First-principles data

- AuO (P21/c): r²SCAN cell volume per atom 14.8 Å^3/atom
- β-tridymite silicon dioxide (P63/mmc, #194): HSE theoretical band gap 7.19 eV [measured: SiO2 (amorphous, fused silica): band gap = 8.9 eV]
- FeMgRbCsH6 (P3m1, #156): r²SCAN bulk modulus 23 GPa
- Ca6S5(010) slab (C2/m, #12), film 6.0 angstroms in thickness: r²SCAN electron affinity (EA) 2.35 eV